Task: estimate the rev-vdW-DF2 result for scission of SiHI2* into SiHI* and I* on the (100) face of the δ phase of Ni2Si terminated by Ni (axes b < a < c) (remark: this method missed its lab check; no saddle was found on the path; further bonds break past the saddle).
Answer: energy of the proposed path's top above the adsorbed reactant 0.00 eV

Task: estimate the r²SCAN+rVV10 result for m-phase Hf0.5Zr0.5O2 (P21/c) containing barium at 6.25% and tantalum at 12.5% of all cations (zero external stress, random alloy modelled by one Hf13Zr13Ta4Ba2O64 SQS) (remark: the monoclinic phase is strongly distorted).
Answer: effective coordination number of Ta 6.0, mean bond length of Ta 2.010 Å, effective coordination number of Hf 6.3, mean bond length of Hf 2.114 Å, effective coordination number of Zr 6.3 and mean bond length of Zr 2.131 Å

Q: What does TASK on r²SCAN geometries give for R3m InGaZnO4 with 25% of the Zn atoms replaced by Y (3.1×10²¹ cm⁻³) (layered Ga/Zn ordering, periodically repeated neutral impurities, r2SCAN lattice of the pure host crystal, spin-orbit coupling not included) (remark: the same calculation in HSE06 missed its lab check)?
A: The rise of the absorption edge (undoped host with as many electrons in rigid bands) is 1.906 eV, the optical effective mass (undoped host with as many electrons in rigid bands) is 0.655 m_e and the unscreened plasma energy (undoped host with as many electrons in rigid bands) is 2.54 eV.

Q: What does PBEsol ΔSCF on r²SCAN geometries give for a nearest-neighbor N_O–F_O pair in corundum (Al2O3) (charge 0, atom: N with 4 Al at 1.83 to 1.88 Å, part of the defect) (remark: such values missed their lab check)?
A: The core-level N 1s binding-energy shift (relative to N on O's site at charge -1) is 0.76 eV.

Q: What does rev-vdW-DF2//r²SCAN+rVV10 give for AlMe3 adsorbed on dried amorphous SiO2, with strained, exposed Si and 1.4 free OH per nm² (coverage 0.69 per nm², reacted: split into AlC2H6 (on O) and CH3 (on Si), 1 Al-C bond opened) (remark: the same calculation in r2SCAN+rVV10 missed its lab check; one small patch, and a learned potential made the glass; counts from the monomer, though the vapour can be largely dimers; the surface is metastable, as it has a lower form; other products may be lower)?
A: The reactive adsorption energy from the gas (negative if exothermic) is -3.41 eV.

Task: estimate the CCSD(T)//ωB97X-D3(BJ) result for the vapor-phase elimination of atomic H from HCNH to give HCN (parent molecule: iminomethyl radical) (remark: not checked against measurements).
Answer: bond dissociation energy at 0 K 0.71 eV

Q: What does ωB97M-V/SMD//B3LYP-D4 give for the aqueous reaction H2O + Si(OH)3(OS(O)2(OH)) → H2SO4 + Si(OH)4 (undissociated molecules at 1 mol/L in pure water, no explicit solvent) (remark: checked against only a few measurements)?
A: The Gibbs energy of reaction at 25 °C is -14.4 kJ/mol and the electronic energy of reaction is 3.3 kJ/mol.

Q: What does LAK on r²SCAN geometries give for an O atom (bonded to 1 In, 1 Ga and 1 Zn; 2.45 Å from the defect) at interstitial H (charge +1; as a hydroxyl; nearest metals Zn at 2.6 Å, In at 2.6 Å, In at 2.6 Å, Zn at 3.0 Å and Ga at 3.0 Å) in amorphous In-Ga-Zn oxide (In:Ga:Zn = 2:1:1) (remark: such values missed their lab check; a learned potential made the glass)?
A: The quadrupole coupling C_Q of ¹⁷O is 4.95 MHz.

Q: What does RPBE//rev-vdW-DF2 give for CH3(ads) on CoSi2(110), mixed Co–Si termination (supercell area of 1.21 nm²) (remark: not checked against measurements; the surface itself rearranges; at best metastable in rev-vdW-DF2; a forced packing, past saturation)?
A: The mean adsorption energy per adsorbate (negative if bound) (14.0 per nm²) is -0.42 eV.

Task: estimate the HSE06 on r²SCAN geometries result for an O atom (bonded to 2 In and 1 Ga; 3.04 Å from the defect) at interstitial H (charge -1; as H on metal; nearest metals In at 1.9 Å, In at 2.1 Å, In at 3.0 Å, Zn at 3.3 Å and Ga at 3.6 Å) in amorphous In-Ga-Zn oxide (In:Ga:Zn = 4:2:3) (remark: such values missed their lab check; a learned potential made the glass; usually not the lowest form at this charge; the sign means little, as η is near 1).
Answer: quadrupole coupling C_Q of ¹⁷O 5.70 MHz

Q: What does PBEsol give for the perovskite phase of SrTiO3 ((110) thin film at a biaxial misfit strain of -1%, Cm symmetry, a ≤ b in pseudocubic notation) (remark: not checked against measurements; functionals disagree on whether it's polar; the cell is polar, so this may be a frozen ferroelectric's response; its symmetry isn't settled; omits the quantum motion that keeps real SrTiO3 non-polar)?
A: The ionic polarization from formal charges is 7.3 μC/cm².

Task: estimate the rev-vdW-DF2 result for NH adlayer on the Ru(10-11) surface (supercell area of 0.93 nm²) (remark: at best metastable in rev-vdW-DF2; lies above a mixture of thinner and denser layers in rev-vdW-DF2).
Answer: mean formation energy per adsorbate (14.0 per nm², against NH3(g) and H2(g)) 0.05 eV